First-principles data

We ran HSE06-D3(BJ)//r2SCAN+rVV10 on the reaction Hf* + 4 F* + 3 H2(g) → Hf vacancy + HfH3F(g) + 3 HF(g) at a top Hf atom (originally bonded to 6 F) on HfF₄(1̄11) (1.78 nm² slab cell) (remark: r2SCAN+rVV10 missed its lab check on which materials etch) and found that its overall reaction energy, normalised to the number of atoms removed is 9.18 eV.